Calculated properties

Task: estimate the r2SCAN result for a neutral Ti monovacancy (V_{Ti}) in KTiS₂ (No. 160) (28-atom cell, from the pure elements).
Answer: defect formation energy 2.87 eV

Q: What does HSE06 give for a neutral I monovacancy (V_{I}) (4-fold site) in KYIn₂I₆ (No. 146) (30-atom cell, from the pure elements)?
A: The defect formation energy is 3.06 eV.